{"formula": "RuTi", "sg": "Pm-3m, #221", "case": "O_{i}, most stable position, O coordination: 2 Ru + 4 Ti", "xc": "r2SCAN", "shortest O-Ru distance [Å]": 1.94, "shortest O-Ti distance [Å]": 2.12, "distance of O from the nearest ideal Ru site [Å]": 1.53}